[rigid-ion Morse (force field)] CaZnGe2O6 (R-3): shear modulus (Hill average) = 61.06 GPa, Young's modulus (Hill average) = 155.8 GPa, elastic constant C11 = 319.9 GPa, elastic constant C12 = 112.6 GPa, elastic constant C13 = 37.77 GPa, elastic constant C33 = 141.7 GPa
[MACE-MPA-0 (machine-learned potential)] calcium nickel nitride (P4/mmm): shear modulus (Hill average) = 47.84 GPa, Young's modulus (Hill average) = 122.6 GPa, elastic constant C11 = 126.1 GPa, elastic constant C12 = 61.08 GPa, elastic constant C13 = 19.62 GPa, elastic constant C33 = 480.9 GPa
[MACE-MPA-0 (machine-learned potential)] Co8Ag (I4/mmm): shear modulus (Hill average) = 82.14 GPa, Young's modulus (Hill average) = 212.1 GPa, elastic constant C11 = 290.1 GPa, elastic constant C12 = 85.99 GPa, elastic constant C13 = 134.0 GPa, elastic constant C33 = 236.9 GPa
[MACE-MPA-0 (machine-learned potential)] SrPt2SiGe (I4mm): shear modulus (Hill average) = 15.60 GPa, Young's modulus (Hill average) = 43.75 GPa, elastic constant C11 = 136.1 GPa, elastic constant C12 = 24.40 GPa, elastic constant C13 = 62.25 GPa, elastic constant C33 = 102.9 GPa